Calculated properties

rev-vdW-DF2//r2SCAN+rVV10 run on β-Si3N4(0001) with a mixed termination of 6.0 NH2 nm⁻² and 6.0 NH nm⁻², etch step (*N)2(*NH)Si(CH3) + H2O(g) → (*N)2Si(CH3)(OH)···*NH2 (H2O adding across the Si-N back bond (to *NH)), 1.50 nm² cell (remark: r2SCAN+rVV10 missed its lab check on barriers) finished: E_a (from the adsorbed state) = 2.05 eV, ΔE‡ measured from the separated reactants = 1.59 eV, backward activation energy E_a,b = 0.48 eV
PW6B95-D3(BJ)//ωB97X-D3(BJ) run on the gas-phase oxidative addition RhH(CO)3 + H2O → RhH2(OH)(CO)3 (remark: the same calculation in ωB97M-V missed its lab check on transition metals' reaction enthalpies; a species has a lower, rearranged form) finished: enthalpy of reaction at 298 K = 92.2 kJ/mol
scalar-relativistic r2SCAN run on free pair of neutral vanadium and zinc atoms, lowest electronic state found, head-on collision, by centre-of-mass energy (remark: not checked against measurements; r2SCAN's free V atom has a configuration that isn't the lowest in CCSD(T)) finished: internuclear separation at closest approach for E = 1 eV = 1.991 Å, internuclear separation at closest approach for E = 3 eV = 1.798 Å, internuclear separation at closest approach for E = 10 eV = 1.509 Å, internuclear separation at closest approach for E = 30 eV = 1.240 Å, internuclear separation at closest approach for E = 100 eV = 0.967 Å
HSE06 run on vacancy-compensated B-doped Pca2₁ Hf0.5Zr0.5O2, B on 6.25% of cation sites and vacancies on 1.56% of O sites, stress-free, one quasi-random Hf15Zr15B2O63 cell, single domain, axis 1 the long one and 3 along the polarization as counted from fluorite (remark: not checked against measurements; uncertain, as one strain is very soft) finished: 33 component of the piezoelectric strain tensor d = -1.8 pm/V, 31 component of the piezoelectric strain tensor d = -3.5 pm/V, 32 component of the piezoelectric strain tensor d = -1.8 pm/V, 15 component of the piezoelectric strain tensor d = -5.5 pm/V, 24 component of the piezoelectric strain tensor d = 6.0 pm/V
r2SCAN run on InGaZnO4 (amorphous), In atom (bonded to 5 O; to 6 O without the defect; 2.54 Å from the defect) at an O vacancy (charge +2; the missing O was bonded to 3 In and 1 Ga; nearest metals In at 2.1 Å, Ga at 2.3 Å, In at 2.5 Å, In at 3.0 Å and Ga at 3.3 Å) (remark: such values missed their lab check, which had only other elements; a learned potential made the glass; includes a lasting rearrangement of the glass) finished: ¹¹⁵In NQCC (C_Q) = -202 MHz, electric field gradient asymmetry parameter = 0.28
BEEF-vdW on rescaled rev-vdW-DF2 geometries run on Al/Sc-terminated (111) face of Al3Sc with one nickel atom substituted at a top-layer aluminum site, Ni relaxes off the site (remark: the same calculation in rev-vdW-DF2 missed its lab check on pure metals) finished: energy change on replacing one Al with Ni (solid Al and ferromagnetic solid Ni reservoirs) = 0.28 eV, E_seg (vs. equivalent site 4.9 Å deep, negative when this site is preferred) = 0.31 eV
detailed balance with unit sticking on optB88-vdW//rev-vdW-DF2 run on HF surface species on an Al3Ti(110) slab with aluminum termination (remark: the same calculation in rev-vdW-DF2 missed its lab check on binding energies) finished: log10 of the rate constant for desorption in s⁻¹ at 200 °C = 10.7, log10 of the rate constant for desorption in s⁻¹ at 300 °C = 11.1, log10 of the rate constant for desorption in s⁻¹ at 400 °C = 11.3
RPBE//r2SCAN+rVV10 run on F-terminated α-Al2O3(0001) (10.2 F/nm²), reaction Al(acac)2* + F* → Al vacancy + AlF(acac)2(g) at a top Al atom (originally bonded to 3 F and 3 O), in a rebuilt form of the surface, 1.37 nm² cell (remark: not checked against measurements; crowded by its periodic images; the starting site has a lower form; the surface has many rebuilt forms, and lower ones may exist) finished: desorption energy of the etching product = 2.25 eV
PBE0-D3(BJ) run on the gas-phase reaction Mo(NEt2)6 + NH3 → Mo(NH2)(NEt2)5 + HNEt2 (remark: a species has a lower, rearranged form) finished: transition-state imaginary wavenumber (magnitude) = 1022 cm-1, breaking N-H bond length in the transition state = 1.177 Å, breaking Mo-N bond length in the transition state = 2.488 Å, transition-state N-H bond length (bond being formed) = 1.364 Å, transition-state Mo-N bond length (bond being formed) = 2.259 Å
HSE06 run on HfO2 (space group Pca2_1, orthorhombic), diffusion of interstitial Co, path: the lowest for long-range travel along one line, charge +3 (remark: a change of spin could lower the barrier; the supercell may bias an open shell's anisotropy; not checked against measurements) finished: strain derivative of the migration barrier for biaxial strain in the (001) plane (tensile positive) = 68 meV/%, strain derivative of the migration barrier for uniaxial stress along [100] (tensile strain positive) = 61 meV/%
HSE06 ΔSCF on r2SCAN+rVV10 geometries run on α-cristobalite SiO2(101) with 4.9 single silanols per nm², surface O atom (bonded to H and Si, and to Ge of the adsorbate; donating an H bond to O; level with the adsorbate-free surface's top heavy atom) beside intact adsorbed GeCl2, coverage 0.61 per nm² (remark: its lab check passed, but had no case like this) finished: O 1s core-level binding energy (CLBE, from the surface's pre-adsorption vacuum level, aligned to one measured peak) = 539.27 eV, oxygen 1s core-electron binding energy shift (ΔCEBE) from the same level in the substrate = 1.32 eV
r2SCAN run on m-ZrO2, vacancy-F pair (V_Zr–F_O), charge -3, on the O site with 3 Zr at 2.05 to 2.16 Å (remark: such values missed their lab check) finished: initial-state O 1s core-level binding energy shift relative to pristine bulk for an atom 2.4 Å from the defect center (3rd highest value among 3 inequivalent site types at that distance) = -1.18 eV, O 1s BE(defective) − BE(pristine), initial state only, single atom, 2nd highest value of 3 kinds of site at 2.4 Å from the defect centre = -1.10 eV, initial-state ΔE_B(O 1s), defective minus perfect crystal, for a single atom 2.4 Å from the defect centre (highest signed value of 3 site types there) = -0.98 eV, initial-state O 1s core-level binding energy shift relative to the pristine crystal for an atom 2.9 Å from the defect center = -1.19 eV, initial-state O 1s core-level binding energy shift relative to the pristine crystal for an atom 3.0 Å from the defect center = -1.10 eV, initial-state O 1s core-level binding energy shift relative to the pristine crystal for an atom 3.2 Å from the defect center = -0.38 eV
r2SCAN run on GaN (space group P6_3mc, hexagonal), Mg on Ga's site at the I1 stacking fault on (0001), charge -1 (remark: not checked against measurements) finished: dopant segregation energy at the site closest to the fault plane, taken from the side of the polar fault with the lower dopant energy, negative values meaning segregation is favored = 0.085 eV, minimum segregation energy over sites near the planar fault, for the side of the polar fault on which the defect has the lower energy, negative if bound to the fault = 0.001 eV
DD-PBE0 on HSE06 geometries run on ZnO, H-vacancy pair (H_i–V_Zn), charge 0, spin 1/2, about C1 symmetry, nucleus: O with 4 Zn at 1.95 to 1.99 Å, 3.02 Å from the atom with the most spin finished: isotropic hyperfine parameter a for ¹⁷O = -3.80 MHz, anisotropic ¹⁷O hyperfine coupling constant b (A∥ = a + 2b) = -6.68 MHz, e²qQ/h for ¹⁷O = -0.72 MHz, Voronoi spin population of the atom = 0.036 electrons
transition-state theory on optB88-vdW//r2SCAN+rVV10 run on bare Ru(0001), HfCl4 adsorbed on a full inhibitor layer of butanoic acid (bound by nPrCOOH → C4H7O2* + ½ H2; 6.3 per nm²), less one molecule per cell,, 1.57 nm² cell (remark: not checked against measurements; with estimated vibrations) finished: lg(k_des/s⁻¹), molecular desorption, T = 150 °C = 12.3
RPBE//r2SCAN+rVV10 run on hydroxylated rutile SnO2(110), with 4.7 terminal OH and 4.7 bridging OH per nm², after replacing 2.3 OH per nm² by F, reaction OH(surface) + 1/2 F2(g) → F(surface) + 1/2 O2(g) + 1/2 H2(g), 1.29 nm² cell (remark: not checked against measurements; sensitive to the slab's thickness) finished: mean energy of reaction for building up this coverage from zero = -0.65 eV